Crystal	Space group	Case	Theory	Remark	N(E) within ~0.4 eV of EF [states/eV per atom]
Ge13 Sn3	Cm	neutral missing Sn atom (site 3 of 3), 48-site supercell	LDA	doubtful: a label or description may not fit the structure that was computed	0.165